Simulation summary

compound; case; method; remark; result
porous organosilicate glass (SiCOH) with two methyl groups to three Si (modelled as Si27C18O45H54); one NH3 molecule, at one cell's bottleneck, centred 1.95 Å from the nearest atom of the undisturbed glass, closest contact H to H 2.35 Å, at the transition state; r²SCAN+rVV10; "the glass is a bond-switching model; what the saddle joins is unconfirmed; one of the path's saddles is unconfirmed, so the barrier may be too low; a lower path may be missing"; "net charge of the molecule from Bader analysis 0.01 e; length of the molecule's longest bond 1.019 Å; greatest distance moved by any atom of the glass 1.33 Å; glass strain energy 0.06 eV"
SiBCN (amorphous, 8 at% H, model formula Si28B24N54C8H10); one CO molecule, TS structure at the bottleneck window of one cell, a ring made up of 8 Si, 3 B and 11 N, centered 2 Å from the nearest atom of the guest-free glass, shortest contact r(O···H) = 2.20 Å; r²SCAN+rVV10; "the glass is a bond-switching model; for the intact gas, which may also react with the glass"; "net charge of the molecule from Bader analysis -0.06 e; separation of the bonded atoms in the molecule 1.139 Å; greatest distance moved by any atom of the glass 0.28 Å; glass strain energy 0.27 eV"
amorphous TiO2 network; one H2 molecule, solute at rest in its lowest-energy site in one amorphous cell, centred 2.49 Å from the nearest atom of the solute-free host, minimum solute–host separation r(H–O) = 2.33 Å; r²SCAN+rVV10; a learned potential made the glass; "net charge of the molecule from Bader analysis 0.01 e; separation of the bonded atoms in the molecule 0.748 Å; greatest distance moved by any atom of the glass 0.10 Å; glass strain energy 0.04 eV"
amorphous SiO2 structure of typical density obtained via bond-switching moves; one H2O molecule, solute at rest in its lowest-energy site in one amorphous cell, centred 2.67 Å from the nearest atom of the solute-free host, minimum solute–host separation r(H–O) = 1.87 Å; r²SCAN+rVV10; the glass is a bond-switching model; "net charge of the molecule from Bader analysis -0.01 e; length of the molecule's longest bond 0.972 Å; greatest distance moved by any atom of the glass 0.16 Å; glass strain energy 0.07 eV"
amorphous Si4O5N2 network; one Cl2 molecule, at one cell's bottleneck, in a ring of 6 Si, 3 N and 3 O atoms, centred 1.85 Å from the nearest atom of the undisturbed glass, closest contact Cl to Si 2.66 Å, at the transition state; r²SCAN+rVV10; "a learned potential made the glass; for the intact gas, which may also react with the glass"; "net charge of the molecule from Bader analysis -0.06 e; separation of the bonded atoms in the molecule 1.962 Å; greatest distance moved by any atom of the glass 0.76 Å; glass strain energy 1.02 eV"
phosphosilicate glass with one P to eight Si (modelled as Si32P4O74); one H2 molecule, at one cell's lowest site, centred 3.02 Å from the nearest atom of the undisturbed glass, closest contact H to O 2.79 Å, at rest; r²SCAN+rVV10; the glass is a bond-switching model; "net charge of the molecule from Bader analysis 0.00 e; separation of the bonded atoms in the molecule 0.747 Å; greatest distance moved by any atom of the glass 0.17 Å; glass strain energy 0.00 eV"
hydrogenated amorphous silicon carbonitride (a-SiCN:H, 21 at.% H, Si46N32C26H28 cell); one N2 molecule, solute at rest in its lowest-energy site in one amorphous cell, centred 2.57 Å from the nearest atom of the solute-free host, minimum solute–host separation r(N–H) = 2.60 Å; r²SCAN+rVV10; "the glass is a bond-switching model; for the intact gas, which may also react with the glass"; "net charge of the molecule from Bader analysis -0.02 e; separation of the bonded atoms in the molecule 1.113 Å; greatest distance moved by any atom of the glass 0.05 Å; glass strain energy 0.00 eV"
hydrogenated amorphous silicon carbide (SiC:H) with 42% H (modelled as Si40C44H60); one CO2 molecule, at one cell's bottleneck, centred 1.45 Å from the nearest atom of the undisturbed glass, closest contact O to H 2.07 Å, at the transition state; r²SCAN+rVV10; "the glass is a bond-switching model; for the intact gas, which may also react with the glass; the barrier is only a lower bound for its path"; "net charge of the molecule from Bader analysis -0.09 e; length of the molecule's longest bond 1.169 Å; greatest distance moved by any atom of the glass 1.73 Å; glass strain energy 0.88 eV"
amorphous MgSiO3 network; one H2 molecule, at the transition state in one cell's bottleneck window, ringed by 4 magnesium, 1 silicon and 5 oxygen atoms, centered 1.81 Å from the nearest atom of the unperturbed matrix, closest approach 1.87 Å between hydrogen and oxygen; r²SCAN+rVV10; "a learned potential made the glass; bonds of the glass change; counted from a lower form of the glass"; "net charge of the molecule from Bader analysis -0.07 e; separation of the bonded atoms in the molecule 0.750 Å; greatest distance moved by any atom of the glass 0.99 Å; glass strain energy 0.38 eV"
BPSG oxide with atomic ratios B/Si = 3/14 and P/Si = 2/14 (simulation cell Si28B6P4O75); one NH3 molecule, solute at rest in its lowest-energy site in one amorphous cell, centred 2.04 Å from the nearest atom of the solute-free host, minimum solute–host separation r(N–B) = 1.61 Å; r²SCAN+rVV10; the glass is a bond-switching model; "net charge of the molecule from Bader analysis 0.05 e; length of the molecule's longest bond 1.035 Å; greatest distance moved by any atom of the glass 0.38 Å; glass strain energy 1.56 eV"
hydrogenated amorphous silicon, with 10% H (modelled as H12Si108); one HF molecule, at one cell's bottleneck, in a ring of 10 Si atoms, centred 2.08 Å from the nearest atom of the undisturbed glass, closest contact H to Si 2.29 Å, at the transition state; r²SCAN+rVV10; "a learned potential made the glass; for the intact gas, which may also react with the glass"; "net charge of the molecule from Bader analysis -0.16 e; separation of the bonded atoms in the molecule 0.974 Å; greatest distance moved by any atom of the glass 0.25 Å; glass strain energy 0.76 eV"
amorphous Ga2O3; one H2O molecule, at one cell's lowest site, centred 1.92 Å from the nearest atom of the undisturbed glass, closest contact H to O 1.38 Å, at rest; r²SCAN+rVV10; "a learned potential made the glass; for the intact gas, which may also react with the glass"; "net charge of the molecule from Bader analysis -0.02 e; length of the molecule's longest bond 1.064 Å; greatest distance moved by any atom of the glass 0.74 Å; glass strain energy 1.08 eV"
amorphous Al3O3N network; one H2 molecule, solute at rest in its lowest-energy site in one amorphous cell, centred 2.54 Å from the nearest atom of the solute-free host, minimum solute–host separation r(H–O) = 2.24 Å; r²SCAN+rVV10; "a learned potential made the glass; for the intact gas, which may also react with the glass"; "net charge of the molecule from Bader analysis -0.01 e; separation of the bonded atoms in the molecule 0.749 Å; greatest distance moved by any atom of the glass 0.09 Å; glass strain energy 0.03 eV"
amorphous Si3N4 network; one H2 molecule, at the saddle point of the hop through one cell's limiting aperture, a ring window of 5 Si and 5 N atoms, centered 1.87 Å from the closest atom of the undeformed glass, nearest contact H–N 1.94 Å; r²SCAN+rVV10; "a learned potential made the glass; for the intact gas, which may also react with the glass"; "net charge of the molecule from Bader analysis -0.06 e; separation of the bonded atoms in the molecule 0.740 Å; greatest distance moved by any atom of the glass 0.27 Å; glass strain energy 0.45 eV"
carbon-doped oxide (SiCOH) with one CH3 for every three Si (amorphous Si30C10O55H30 model); one HCl molecule, in one cell's bottleneck (nearest atom of the empty glass 1.31 Å from its center), at the TS, where the tightest contact is H···H at 2.37 Å; r²SCAN+rVV10; "the glass is a bond-switching model; what the saddle joins is unconfirmed; a lower path may be missing; the top is approximate, as no saddle converged"; "net charge of the molecule from Bader analysis 0.01 e; separation of the bonded atoms in the molecule 1.284 Å; greatest distance moved by any atom of the glass 1.47 Å; glass strain energy 0.67 eV"
fluorinated silica glass (SiOF) at 7 at.% F (simulated as Si36F8O68); one Cl2 molecule, transition state at the bottleneck of one cell, ring of 12 Si and 12 O atoms, centered 2.47 Å from the nearest atom of the unperturbed glass, shortest contact Cl–F 2.77 Å; r²SCAN+rVV10; the glass is a bond-switching model; "net charge of the molecule from Bader analysis 0.03 e; separation of the bonded atoms in the molecule 1.967 Å; greatest distance moved by any atom of the glass 0.58 Å; glass strain energy 0.39 eV"